compound  system  method  remark  result
Cl at the (10-11)[1-210] symmetric tilt grain boundary in hcp Ru  one solute atom per 0.66 nm²  DFT-r2SCAN  not checked against measurements  FS segregation energy with the solute in its most stable site on either fracture surface, substitutional site in bulk Ru as zero (negative = bound) -6.55 eV
tungsten at the coincidence-lattice interface between Ru(0001) and the Si-terminated (111) face of cubic 3C-SiC  one solute atom per 0.76 nm², matched at 4:3 surface cells, rotated by 30°, SiC strained by 1.4% and 1.4%  DFT-r2SCAN  not checked against measurements; an idealized interface, with no sites tried inside the SiC  ΔE_seg^s, bulk Ru substitutional site → Ru fracture surface (negative if segregation is favored) -0.36 eV
Co segregant at the N-terminated Ru(0001)/TiN(111) coincidence interface  one solute atom per 1.01 nm², matched at 16:13 surface cells, rotated by 13.9°, TiN strained by 0.3% and 0.3%  DFT-r2SCAN  not checked against measurements; an idealized interface, with no sites tried inside the TiN  ΔE_seg^s, bulk Ru substitutional site → Ru fracture surface (negative if segregation is favored) -0.39 eV
Zn at the coincidence interface of Ru(0001) with β-Si3N4(0001)  one solute atom per 1.58 nm², matched at 25:3 surface cells, rotated by 30°, Si3N4 strained by 2.6% and 2.6%  DFT-r2SCAN  not checked against measurements; an idealized interface, with no sites tried inside the Si3N4  ΔE_seg^s, bulk Ru substitutional site → Ru fracture surface (negative if segregation is favored) -1.47 eV
Cu-doped Ru(0001)/bilayer graphene coincidence interface  one solute atom per 0.82 nm², matched at 13:16 surface cells, rotated by 13.9°, graphene strained by -1% and -1%  r2SCAN+rVV10  not checked against measurements; an idealized interface, with no sites tried inside the graphene  ΔE_seg^s, bulk Ru substitutional site → Ru fracture surface (negative if segregation is favored) -1.01 eV
Co at the coincidence interface of Ru(0001) with Ti(0001)  one solute atom per 1.01 nm², matched at 16:13 surface cells, rotated by 13.9°, Ti strained by 2.2% and 2.2%  DFT-r2SCAN  not checked against measurements; an idealized interface, with no sites tried inside the Ti; the conductor would break within itself first  impurity segregation energy at the cleaved Ti surface with respect to a substitutional site in the Ru bulk (negative values favour segregation) 0.00 eV
Al-segregated Ru(0001)/TaN(0001) coincidence interface, with TaN in the WC prototype and Ta-terminated  one solute atom per 1.01 nm², matched at 16:13 surface cells, rotated by 13.9°, TaN strained by 2.2% and 2.2%  DFT-r2SCAN  not checked against measurements; an idealized interface, with no sites tried inside the TaN; the host has moments that may be an artifact; the conductor would break within itself first  ΔE_seg^s, bulk Ru substitutional site → Ru fracture surface (negative if segregation is favored) -1.09 eV
Ti at the Ru(0001)/bcc Ta(110) coincidence interface  one solute atom per 0.76 nm², matched at 6:5 surface cells, rotated by 19.5°, Ta strained by 0.2% and -1.8%  DFT-r2SCAN  not checked against measurements; an idealized interface, with no sites tried inside the Ta; the conductor would break within itself first  impurity segregation energy at the cleaved Ta surface with respect to a substitutional site in the Ru bulk (negative values favour segregation) 1.46 eV